DFT results

BaSiAs2 [C2/c] by r2SCAN+rVV10 shifted to the HSE06 gap → b-axis refractive index at 589 nm 3.49, n_a(589 nm) 3.49, refractive index at 589 nm normal to the ab plane 3.53
LiEuP3O9 [P-1] by DFT (r2SCAN) → μ_0M 0.47 T